Calculated properties

Br solute atom at the [001] symmetric tilt Σ5 (310) grain boundary in face-centred cubic Cu, solute concentration at the boundary of 1 atom/0.81 nm² / r²SCAN (remark: this method missed its lab check) / segregation energy from a substitutional site in bulk Cu (negative if bound) (most stable site): -1.24 eV